Computed values

Compound, Space group, Functional, max. thickness-shear k² [%], Largest effective transverse piezoelectric coefficient of a clamped film [C/m2], Energy-harvesting figure of merit FOM_max [GPa]
Ca3Sr3As4P2, P-62m, r2SCAN+rVV10 and r2SCAN, 1.0, 0.21, 0.52